{"formula": "As₃Cs₄", "sg": "Cmcm", "xc": "r²SCAN+rVV10", "average Bader volume per Cs atom [Å^3]": 39.8, "average Bader volume per As atom [Å^3]": 40.1}
{"formula": "Zr5TiIn3", "sg": "P63/mcm", "xc": "r2SCAN", "average Bader volume per Zr atom [Å^3]": 18.9, "average Bader volume per Ti atom [Å^3]": 17.5, "average Bader volume per In atom [Å^3]": 28.5}
{"formula": "AlCa₂O₆Ti", "sg": "P2₁/c", "xc": "r2SCAN", "average Bader volume per Ca atom [Å^3]": 11.4, "average Bader volume per Al atom [Å^3]": 3.0, "average Bader volume per Ti atom [Å^3]": 6.5, "average Bader volume per O atom [Å^3]": 12.5}
{"formula": "CaNi2Ga2B", "sg": "P4/mmm", "xc": "r2SCAN", "average Bader volume per Ca atom [Å^3]": 13.1, "average Bader volume per Ni atom [Å^3]": 13.2, "average Bader volume per Ga atom [Å^3]": 18.3, "average Bader volume per B atom [Å^3]": 10.3}
{"formula": "Rh₄Ti₅Zn", "sg": "P4/mmm", "xc": "r2SCAN", "average Bader volume per Ti atom [Å^3]": 10.0, "average Bader volume per Rh atom [Å^3]": 20.2, "average Bader volume per Zn atom [Å^3]": 17.7}
{"formula": "Cr₂HfNa₂S₆", "sg": "C2/m", "xc": "r2SCAN", "average Bader volume per Na atom [Å^3]": 9.3, "average Bader volume per Cr atom [Å^3]": 9.7, "average Bader volume per Hf atom [Å^3]": 12.0, "average Bader volume per S atom [Å^3]": 28.2}
{"formula": "CsCrSe3", "sg": "P-1", "xc": "r²SCAN+rVV10", "average Bader volume per Cs atom [Å^3]": 37.5, "average Bader volume per Cr atom [Å^3]": 11.1, "average Bader volume per Se atom [Å^3]": 34.0}
{"formula": "C₅H₉N₂O₈Yb", "sg": "C222₁", "xc": "r²SCAN+rVV10", "average Bader volume per N atom [Å^3]": 17.3, "average Bader volume per H atom [Å^3]": 4.5, "average Bader volume per Yb atom [Å^3]": 11.8, "average Bader volume per C atom [Å^3]": 6.4, "average Bader volume per O atom [Å^3]": 15.1}
{"formula": "AgPSi", "sg": "R3m", "xc": "r2SCAN", "average Bader volume per Ag atom [Å^3]": 25.2, "average Bader volume per Si atom [Å^3]": 12.2, "average Bader volume per P atom [Å^3]": 24.6}
{"formula": "Ca2Ni3RhSn4", "sg": "P-4m2", "xc": "r2SCAN", "average Bader volume per Ca atom [Å^3]": 14.3, "average Bader volume per Ni atom [Å^3]": 17.8, "average Bader volume per Rh atom [Å^3]": 22.6, "average Bader volume per Sn atom [Å^3]": 23.8}
{"formula": "ω-Al₇Cu₂Fe", "xc": "r2SCAN", "average Bader volume per Fe atom [Å^3]": 34.7, "average Bader volume per Cu atom [Å^3]": 19.8, "average Bader volume per Al atom [Å^3]": 9.9}
{"formula": "GaIn₆Zn", "sg": "Amm2", "xc": "r2SCAN", "average Bader volume per Zn atom [Å^3]": 19.3, "average Bader volume per In atom [Å^3]": 25.2, "average Bader volume per Ga atom [Å^3]": 21.7}
{"formula": "sillenite AlBi₁₂O₂₀", "xc": "r2SCAN", "average Bader volume per Bi atom [Å^3]": 19.3, "average Bader volume per Al atom [Å^3]": 3.6, "average Bader volume per O atom [Å^3]": 14.1}
{"formula": "Ge₂Ni₂ScSi", "sg": "I4/mmm", "xc": "r2SCAN", "average Bader volume per Sc atom [Å^3]": 11.2, "average Bader volume per Ni atom [Å^3]": 14.5, "average Bader volume per Ge atom [Å^3]": 17.3, "average Bader volume per Si atom [Å^3]": 15.2}
{"formula": "AgLa₂Rh₂", "sg": "P4/mbm", "xc": "r2SCAN", "average Bader volume per La atom [Å^3]": 21.2, "average Bader volume per Rh atom [Å^3]": 23.0, "average Bader volume per Ag atom [Å^3]": 24.7}
{"formula": "A15 AuZr₃", "xc": "r2SCAN", "average Bader volume per Zr atom [Å^3]": 17.9, "average Bader volume per Au atom [Å^3]": 29.8}
{"formula": "Ge₂LaPtRh", "sg": "P4/nmm", "xc": "r2SCAN", "average Bader volume per La atom [Å^3]": 20.8, "average Bader volume per Rh atom [Å^3]": 19.6, "average Bader volume per Pt atom [Å^3]": 23.2, "average Bader volume per Ge atom [Å^3]": 15.7}
{"formula": "AgGe₃Te₄Y₈", "sg": "R3̄m", "xc": "r²SCAN+rVV10", "average Bader volume per Y atom [Å^3]": 16.8, "average Bader volume per Ag atom [Å^3]": 34.5, "average Bader volume per Ge atom [Å^3]": 35.9, "average Bader volume per Te atom [Å^3]": 40.5}
{"formula": "Ga₂RuSc₄Zn", "sg": "R3̄m", "xc": "r2SCAN", "average Bader volume per Sc atom [Å^3]": 11.4, "average Bader volume per Ru atom [Å^3]": 27.0, "average Bader volume per Zn atom [Å^3]": 22.4, "average Bader volume per Ga atom [Å^3]": 23.9}
{"formula": "AsO₇Sc₃", "sg": "R3m", "xc": "r2SCAN", "average Bader volume per Sc atom [Å^3]": 9.3, "average Bader volume per As atom [Å^3]": 7.3, "average Bader volume per O atom [Å^3]": 16.3}
{"formula": "Ba₄CaO₁₂Sb₃", "sg": "Im3̄m", "xc": "r2SCAN", "average Bader volume per Ba atom [Å^3]": 22.6, "average Bader volume per Ca atom [Å^3]": 10.6, "average Bader volume per Sb atom [Å^3]": 9.8, "average Bader volume per O atom [Å^3]": 13.8}
{"formula": "F₆Sn₂V", "sg": "C2/m", "xc": "r²SCAN+U+rVV10", "average Bader volume per Sn atom [Å^3]": 20.4, "average Bader volume per V atom [Å^3]": 10.8, "average Bader volume per F atom [Å^3]": 13.3}
{"formula": "GaIn₂Mg₆", "sg": "C2/m", "xc": "r2SCAN", "average Bader volume per Mg atom [Å^3]": 9.9, "average Bader volume per In atom [Å^3]": 48.7, "average Bader volume per Ga atom [Å^3]": 40.5}
{"formula": "C₆H₈CdN₁₀O₂", "sg": "Fdd2", "xc": "r²SCAN+rVV10", "average Bader volume per Cd atom [Å^3]": 15.3, "average Bader volume per C atom [Å^3]": 7.2, "average Bader volume per O atom [Å^3]": 17.9, "average Bader volume per N atom [Å^3]": 13.2, "average Bader volume per H atom [Å^3]": 5.4}